DFT results

According to DFT (r2SCAN), a Ga atom (neighbours O at 1.80, 1.80 and 1.81 Å; nearest metal Zn at 2.99 Å; 1.82 Å from the defect) at an O vacancy (charge +1; the missing O was bonded to 2 In, 1 Ga and 1 Zn; nearest metals In at 1.7 Å, Ga at 1.8 Å, Zn at 2.6 Å, In at 2.6 Å and Ga at 3.7 Å) in a-InGaZnO (In:Ga:Zn = 1:3:2) (remark: not checked against measurements; a learned potential made the glass; this method's Ga and In couplings were 30 to 70% too small in two measured radicals; the isotropic part lacks core polarization; this form is never the stable one in HSE06) has an isotropic ⁶⁹Ga hyperfine coupling of 202 MHz, a principal ⁶⁹Ga hyperfine value (smallest in size) of 169 MHz, a principal ⁶⁹Ga hyperfine value (middle in size) of 171 MHz and a principal ⁶⁹Ga hyperfine value (largest in size) of 265 MHz.

According to RPBE on r2SCAN+rVV10 geometries, a SrRuO3/t-BaTiO3 (P4mm)/SrRuO3 (001) junction with RuO2-terminated electrodes at zero bias (short circuit) (17 cation planes thick, ending in BaO, cubic perovskite SrRuO3 strained to fit the film, abrupt single-domain model, with Pb in place of all the outermost cations at its top interface, at the top electrode) (remark: the same calculation in r2SCAN+rVV10 missed its lab check; sensitive to spin; a band edge may be pinned at the Fermi level; a band edge is near the Fermi level in r2SCAN+rVV10, so carriers may spill into the film; includes any change in the interface's bonding) has a change in the electron barrier on polarization switching (pointing away from the electrode minus toward it) of 0.55 eV.

At the RPBE//rev-vdW-DF2 level, the surface step Al(CH3)3* + TaI5* → Al(CH3)3I* + TaI4* on the aluminum-terminated (110) face of Al3Ta (remark: this method puts whole depositions too far uphill) shows a reaction energy (each species adsorbed separately) of -1.06 eV.

At the transition-state theory on PBEsol level, a graphene-supported single Mn adatom (remark: the same calculation in r2SCAN+rVV10 missed its lab check on barriers; the prefactor is assumed, and may be tenfold off; only a scale, as the barrier is under 3 kT) shows a rate per path of hopping in the easiest direction (250 °C) of 7.8e+11 s⁻¹ and a rate per path of hopping in the easiest direction (400 °C) of 1.8e+12 s⁻¹.

At the optB88-vdW//r2SCAN+rVV10 level, the reaction MoCl5 → MoCl5* (between the inhibitors) at a full inhibitor layer of benzotriazole (bound by benzotriazole → C6H4N3* + ½ H2; 5.0 per nm²), less one molecule per cell, on bare TiN(100) surface (A = 1.78 nm² per cell) (remark: not checked against measurements) shows a reaction energy (from the separated reactants to the adsorbed products) of -1.17 eV.

According to rev-vdW-DF2, CH3C(CH3)OH/Cu(111) has a shortest bond from adsorbate C to surface Cu of 2.06 Å, a shortest bond from adsorbate O to surface Cu of 2.22 Å, a C-C bond length within the adsorbate of 1.52 Å and a C-O bond length within the adsorbate of 1.47 Å.

According to DFT (r2SCAN), an O atom (bonded to 2 In and 2 Zn; 3.80 Å from the defect) at an O vacancy (charge 0; the missing O was bonded to 4 In; nearest metals In at 1.7 Å, In at 1.9 Å, In at 2.4 Å, In at 2.7 Å and In at 3.6 Å) in amorphous In-Ga-Zn oxide (In:Ga:Zn = 2:1:1) (remark: such values missed their lab check; a learned potential made the glass) has a quadrupole coupling C_Q of ¹⁷O of -2.78 MHz and a field-gradient asymmetry η of 0.37.

At the optB88-vdW//rev-vdW-DF2 level, boron adatom on the (110) face of NiAl with both aluminum and nickel in the terminating layer (remark: the same calculation in rev-vdW-DF2 missed its lab check) shows a formation energy (against BH3(g) and H2(g)) of -0.26 eV.